r2SCAN meta-GGA run on La2Rh4NiAs3 in C222, Ge substituting for As (4-fold site), 1 in 9 finished: ΔE_sub = 0.60 eV
SCAN+rVV10 run on MoSi2-type PdTi2 in I4/mmm, W substitutional on Ti, site fraction 1/18 finished: near-Fermi-level density of states (DOS, window half-width ≈ 0.4 eV) = 0.740 states/eV per atom
DFT-LDA run on Pt3SSe4Te in P3, neutral Te-on-Se antisite defect (site 2 of 2), 27-site supercell finished: near-Fermi-level density of states (DOS, window half-width ≈ 0.4 eV) = 0.281 states/eV per atom
r2SCAN meta-GGA run on Cu2I4Zn in I-42m, Cd substitutional on Cu, site fraction 1/10 finished: net spin magnetic moment per cell = 1 μB, largest local spin magnetic moment μ_spin = 0.399 μB
r2SCAN meta-GGA run on Al8Cr4La in C2/m, Cd substitutional on Al (14-fold site), site fraction 1/16 (remark: doubtful: it includes the strain energy of another functional's geometry) finished: ΔE_sub = -1.00 eV
r2SCAN meta-GGA run on LiCoPO4 in C2/c, neutral Li-on-P antisite, 42-atom cell finished: net spin magnetic moment per cell = 22 μB, largest local spin magnetic moment μ_spin = 2.856 μB
r2SCAN meta-GGA run on Cl6NaTl2Y(11-20) in R-3, 7.5 Å slab finished: CBM depth below vacuum = 2.65 eV
PBEsol+DMFT run on F6MnNaRb2(100) in I4/mmm, 8.8 Å slab finished: long-time d-shell moment in the paramagnet (maximum over sites) = 3.919 μB, max. d-shell μ_inst = 3.970 μB